Formula; Symmetry; System; Method; Remark; Result
monoclinic InGaZnO4; P2/m, no. 10; vanadium dopant on a Ga site, no cation disorder, lowest-energy defect geometry at each charge; DD-r²SCAN; not checked against measurements; "relaxation volume (charge +1, Fermi level at the valence band top) 2.7 Å³; relaxation volume (charge +1, Fermi level at the conduction band bottom) 6.4 Å³"
alpha-quartz SiO2; P3221, no. 154; S_O-S_O associate, defect charge of +2; r2SCAN meta-GGA; such values missed their lab check; "initial-state O 1s binding-energy shift from the perfect crystal (mean over 2 atoms 2.9 Å from the defect's centre, the lower in value of 2 sorts there) 1.85 eV; initial-state O 1s binding-energy shift from the perfect crystal (mean over 2 atoms 2.9 Å from the defect's centre, the higher in value of 2 sorts there) 2.21 eV; initial-state O 1s binding-energy shift from the perfect crystal (mean over 2 atoms 3.4 Å from the defect's centre) 2.25 eV; initial-state O 1s binding-energy shift from the perfect crystal (mean over 2 atoms 3.8 Å from the defect's centre, the lower in value of 2 sorts there) 2.04 eV; initial-state O 1s binding-energy shift from the perfect crystal (mean over 2 atoms 3.8 Å from the defect's centre, the higher in value of 2 sorts there) 2.10 eV"
gaseous Hf(MeCp)(NMe2)3; -; name: tris(dimethylamido)(methylcyclopentadienyl)hafnium; ωB97X-D3(BJ); -; "shortest Hf-C distance (center to ligand) 2.525 Å; longest Hf-C distance (center to ligand) 2.551 Å; shortest Hf-N distance (center to ligand) 2.051 Å; longest Hf-N distance (center to ligand) 2.064 Å; smallest MeCp-Hf-N angle 112 degrees; largest MeCp-Hf-N angle 117 degrees"
gas-phase dissociative electron attachment e⁻ + BMeCl2 → BMeCl + Cl⁻; -; -; ωB97M-V//ωB97X-D3(BJ); not checked against measurements; thermochemical threshold energy at 0 K 1.71 eV
tetragonal WSi2; I4/mmm, no. 139; Ag_Si defect; optB86b-vdW on r²SCAN geometries; "not checked against measurements; may not be converged with the cell's size"; solution energy (against bulk Ag and bulk Si) 2.52 eV
(10-14) surface of NiCl2; -; reaction Ni* + 2 Cl* + H2(g) → Ni vacancy + NiHCl(g) + HCl(g) at a top Ni atom (originally bonded to 5 Cl), 1.44 nm² slab cell; ωB97M-V//r²SCAN+rVV10; r2SCAN+rVV10 missed its lab check on which materials etch; overall reaction energy per atom removed 4.87 eV
monoclinic HfO2 with a (-111) twin boundary; -; -; HSE06 hybrid DFT; not checked against measurements; grain boundary energy 0.965 J/m²
the reaction iPr-amd* + CH3OH* → HiPr-amd* + CH3O* on Co(0001); -; HiPr-amd: N,N'-diisopropylacetamidine, iPr-amd: N,N'-diisopropylacetamidinate; harmonic transition-state theory on optB88-vdW//rev-vdW-DF2; the same calculation in rev-vdW-DF2 missed its lab check on barriers; "log10 of the forward rate constant in s⁻¹ (200 °C, per site at unit coverages) 8.7; log10 of the forward rate constant in s⁻¹ (300 °C, per site at unit coverages) 9.2; log10 of the forward rate constant in s⁻¹ (400 °C, per site at unit coverages) 9.6; log10 of the backward rate constant in s⁻¹ (300 °C, per site at unit coverages) 7.6"
a-InGaZnO (In:Ga:Zn = 1:1:4); -; "Zn atom (bonded to 4 O; 3.65 Å from the defect) at an O vacancy (charge 0; the missing O was bonded to 1 Ga and 2 Zn; nearest metals Zn at 1.5 Å, Ga at 1.6 Å, Zn at 1.8 Å, Zn at 3.4 Å and In at 3.6 Å)"; r2SCAN meta-GGA; "not checked against measurements; a learned potential made the glass; with the core hole its sign may differ"; "initial-state Zn 1s binding-energy shift (relative to its element's mean in the defect-free film) -0.51 eV; initial-state Zn 1s binding-energy shift (relative to the same atom without the defect) 0.01 eV"
dissociative ionization of gas-phase SnH(OH)3 by electron impact to give Sn(OH)3⁺ + H + 2e⁻; -; -; ωB97M-V//ωB97X-D3(BJ); not checked against measurements; thermochemical threshold energy at 0 K 11.11 eV
aqueous cleavage of the In-N bond of [In(OH)3-NH2]⁻ (a cluster model of InN in an alkali) by F⁻; -; 3 extra explicit H2O, [etchant] = 1 M, incoming ligand coordinates to the metal first; PBE0-D3(BJ)/SMD//B3LYP-D4; "this method missed its lab check; the change with temperature is unreliable; continuum solvation is poor at so high a charge; the metal has fewer neighbors than in many solids, so may react far more easily than its film; the metal may hold too few waters; ωB97M-V's barriers on metals are below measured ones"; log10 of the Eyring rate per bond in s⁻¹ (80 °C, 1 mol/L of etchant) 8.2
ZrN; Fm-3m; C trapped at a vacancy of Zr, C next to 1 N, host N displaced off the lattice sites; PBEsol on rescaled r²SCAN geometries; not checked against measurements; "binding energy of interstitial C to the vacancy (positive if they attract, without zero-point energy) 1.04 eV; binding energy of interstitial C to the vacancy (positive if they attract, with zero-point energy from r2SCAN) 1.00 eV"